1. C7H6N2O8 [C2, #5]: r2SCAN+rVV10 shifted to the HSE06 gap index of refraction at 589 nm along a principal axis tilted 53° from a 1.67, refractive index (589 nm, 14° from c) 2.05, refractive index n_b at 589 nm 2.10
2. Bi2 O6 Zn1 Zr1 [R3, #146]: r2SCAN avg. Bader charge (Bi) 1.92 e, avg. Bader charge (Zn) 1.37 e, avg. Bader charge (Zr) 2.60 e, avg. Bader charge (O) -1.30 e
3. Al1 Ga2 N3 [Imm2, #44]: r2SCAN m_e* 0.24 mₑ
4. Cl4 Cr1 Tl2 [I4/mmm, #139]: r2SCAN+U+rVV10 saturation magnetisation μ_0M_s 0.24 T, spin polarization at the Fermi level 100 %
5. Cr1 Mn4 O8 [C2/m, #12]: r2SCAN+U elastic stiffness C11 276 GPa, elastic stiffness C12 76.1 GPa, elastic stiffness C13 45.0 GPa, elastic stiffness C22 319 GPa, elastic stiffness C23 48.6 GPa, elastic stiffness C33 110 GPa
6. Ca1 Ga2 N2 Sr1 [P4mm, #99]: r2SCAN absolute value of the nuclear quadrupole coupling constant of calcium 2.40 MHz, highest ν_NQR(Ca) 0.514 MHz
7. Mg2 Rh4 Sn1 Ti1 [P4/mmm, #123]: HSE06 theoretical energy band gap 0.00 eV
8. magnesium hafnate (MgHfO3) [Cmcm, #63]: r2SCAN hole effective mass along [010] 1.2 mₑ, m*_h,∥c 1.3 mₑ, effective mass of holes in the a direction 1.4 mₑ
9. Cs2 Cu1 H3 [P6_3/mmc, #194]: r2SCAN+rVV10 shifted to the HSE06 gap RI (long-wavelength limit) 1.85, high-frequency dielectric constant 3.40, index of refraction at 589 nm 1.94, birefringence in the long-wavelength limit 0.017, Δn at 589 nm 0.016, V-number 11
10. Sc2Rh5Si3 [Cmc21]: r2SCAN g(E_F) 0.36 per eV per atom
11. Ir1 Pd1 Te3 [Cmc2_1, #36]: r2SCAN L* 72, a* 0.00, b* coordinate in CIELAB colour space -1, C* value in CIELAB color space 1
12. B6 Ho2 Os1 [Pbam, #55]: r2SCAN Ho 5d contribution to N(E_F) in states per eV per Ho atom 0.15, Os 5d contribution to N(E_F) in states per eV per Os atom 0.10, B 2p contribution to N(E_F) in states per eV per B atom 0.029
13. La1 Mg5 [Cmmm, #65]: r2SCAN ω_p 3.94 eV, root-mean-square Fermi velocity 5.02 ×10⁵ m/s, resistivity–mean free path product (ρλ) 16.9 ×10⁻¹⁶ Ω m², plasma frequency along the direction where it is lowest 3.52 eV, plasma frequency along the direction where it is highest 4.33 eV, resistivity scaling figure of merit ρλ for the best axis 13.5 ×10⁻¹⁶ Ω m²
14. Al1 Ba2 Bi1 S5 [Pnma, #62]: r2SCAN shifted to the HSE06 gap + spin-orbit coupling RI (long-wavelength limit) 2.39, high-frequency dielectric constant 5.72, index of refraction at 589 nm 2.55, birefringence in the long-wavelength limit 0.071, Δn at 589 nm 0.102, V-number 9.9
15. Sc6Co5Ru [Immm]: r2SCAN ω_p 2.61 eV, root-mean-square Fermi velocity 4.04 ×10⁵ m/s, resistivity–mean free path product (ρλ) 30.5 ×10⁻¹⁶ Ω m², plasma frequency along the direction where it is lowest 2.11 eV, plasma frequency along the direction where it is highest 3.00 eV, resistivity scaling figure of merit ρλ for the best axis 23.4 ×10⁻¹⁶ Ω m²
16. H10 O18 S2 Zn7 [P-1, #2]: r2SCAN electron density-of-states effective mass 0.44 mₑ, N_c at 300 K 7.3e+18 cm⁻³, splitting between the lowest and second-lowest conduction bands 2.39 eV, m_h 3.2 mₑ, density-of-states mass m_d* for holes 8.8 mₑ, effective valence band density of states (300 K) 6.6e+20 cm⁻³